crystal	space group	system	theory	remark	change of the net moment by a vacancy [μB]
Hg4CdTeSe4	I-4m2	neutral Te vacancy	r2SCAN+rVV10	-	0.00
Cu3Ir3S8	R-3m	neutral Cu vacancy	r²SCAN	-	0.00
InGeTe2	R-3m	neutral In vacancy	r2SCAN+rVV10	-	0.00
MgNbPt2	P4/mmm	neutral Nb vacancy	r²SCAN	-	0.00
DyUN2	R-3m	neutral N vacancy	r²SCAN	4f moments left out	0.89
Ag2MgSiSe4	Pc	neutral Ag vacancy	r2SCAN+rVV10	-	0.00
HoCo4Ni	P-6m2	neutral Co vacancy	r²SCAN	4f moments left out	-1.55
Sc2N	P-3m1	neutral N vacancy	r²SCAN	-	1.21
Ba2SrTeO6	R-3	neutral O vacancy	HSE	-	0.00
Li2TeS3	P21/c	neutral S vacancy	r²SCAN	-	0.00
Nd5BiTe4	Immm	neutral Te vacancy	r2SCAN+rVV10	4f moments left out	0.00
ZnNiAl4O8	R3m	neutral O vacancy	r²SCAN	-	0.00
Sr2NbN3	C2/c	neutral N vacancy	r²SCAN	-	1
Rb2Pd3Se4	Fddd	neutral Se vacancy	r²SCAN	-	0.00
Ba3Mg2Bi4	C2/m	neutral Mg vacancy	r2SCAN+rVV10	-	0.00
CaAu6Al4	P-6m2	neutral Al vacancy	r²SCAN	-	0.00
SrWN3	P1	neutral N vacancy	r²SCAN	-	1
MnPt5Sb	P4/mmm	neutral Mn vacancy	r²SCAN	-	-4.96
Rh2CrIn	Fm-3m	neutral Cr vacancy	r²SCAN	-	3.64
TbCoC2	Amm2	neutral C vacancy	r²SCAN	4f moments left out	0.00
YWN2	Pnma	neutral N vacancy	r²SCAN	-	0.00
Fe2Co3Si	P-3m1	neutral Co vacancy	r²SCAN	-	-2.47
Sr3Nb2O7	I4/mmm	neutral O vacancy	r²SCAN	-	0.16
Nb2N3	Pnma	neutral N vacancy	r²SCAN	-	0.00